Calculated properties

Task: estimate the r2SCAN meta-GGA result for ordered MnGa₀.₆Al₀.₄ [#12] (AFM, alternating (010) planes) (remark: doubtful: it includes the strain energy of another functional's geometry).
Answer: energy difference ΔE with respect to the ferromagnetically initialised state 4.39 meV per Mn atom

Task: estimate the DFT (PBEsol) result for Zn2HgSeTe2 [I-4m2].
Answer: computed band gap Eg 0.16 eV

Q: What does DFT (PBEsol) give for ordered MgCuSi₀.₅Ge₀.₅O₄ [#44]?
A: The formation enthalpy is -1.95 eV/atom.

Q: What does GW (G0W0@PBEsol) give for B1 PbTe (biaxially strained by +2% in the (001) plane)?
A: The computed band gap Eg is 1.10 eV.
As measured, unstrained PbTe (Fm-3m) has a band gap of 0.32 eV (direct).

Task: estimate the PET-OMAD-S (machine-learned potential) result for In₂NAs [#156] (biaxially strained by -1% in the (10-10) plane).
Answer: strain energy per atom 1.649 meV per atom and mean in-plane stress (negative in compression) -1.229 GPa

Task: estimate the PET-OMat-S (machine-learned potential) result for ordered Cs₀.₅K₀.₅Au [#123].
Answer: lowest optical-branch frequency at the BZ center (negative for an imaginary mode) 30.70 1/cm

Task: estimate the DFT (PBE) result for Pb6S3SeTe2 [C2/m] (+1% biaxial strain in the (100) plane, other dimensions held) (remark: doubtful).
Answer: electron band mass 0.15 m0

Task: estimate the DFT (PBE) result for ordered Ga₀.₇₅Al₀.₂₅P₀.₇₅As₀.₂₅ [#8] (biaxially strained by +1.5% in the (010) plane).
Answer: electron band mass 0.08 m0

Task: estimate the DFT (PBEsol) result for MoCrO6 [Amm2] (+1.2% biaxial strain in the (001) plane).
Answer: first-shell Cr bond distance (max.) 1.777 Å and εzz (z normal to the (001) plane) -1.412 %

Q: What does DFT (PBEsol) give for Sn2TeS [P4/mmm]?
A: The arithmetic mean of the Voigt and Reuss shear moduli is 30.18 GPa, the Young's modulus (Voigt–Reuss–Hill average) is 76.20 GPa, the elastic constant C11 is 93.54 GPa, the elastic constant C12 is 58.63 GPa, the elastic constant C13 is 8.58 GPa and the elastic constant C33 is 141.9 GPa.

Q: What does PBE+D3(BJ) give for Ti2P2As3I3 [Cm] (+1.5% uniaxial strain along [010])?
A: The first-shell As bond distance (max.) is 2.888 Å and the average transverse strain is -0.524 %.

Q: What does DFT (PBEsol) give for SnGeSSe [Pm] (+2% biaxial strain in the (001) plane, other dimensions held)?
A: The hole effective mass (harmonic mean over directions) is 0.476 m0.

Task: estimate the SevenNet-0 (machine-learned potential) result for ordered W₀.₇₅Mo₀.₂₅Ge₀.₂₅Si₁.₇₅ [#44].
Answer: mean atomic volume 13.9 Å^3/atom

Q: What does MACE-MPA-0 (machine-learned potential) give for HfMoN₂ (hafnium molybdenum nitride) [#164]?
A: The bulk modulus B0 is 260 GPa.

Q: What does PET-OMAD-S (machine-learned potential) give for an isolated sheet of ordered W₀.₅Mo₀.₅S₂ (uniaxial strain of +1.5% in the sheet plane, transverse to the shortest primitive vector)?
A: The strain energy per atom is 2.464 meV per atom and the σ2D (uniaxial, tensile positive) is 1.855 N/m.

Q: What does DFT (PBE) give for ordered SrZr₀.₅Ti₀.₅O₃ [#38] (initial space group Amm2)?
A: The a-axis length is 8.017 Å, the unit-cell parameter b is 5.789 Å, the length of lattice vector c is 5.860 Å, the theoretical density is 5.010 g cm⁻³, the ⟨dNN⟩ is 2.079 Å and the shortest Ti–X distance (X any atom) is 1.856 Å.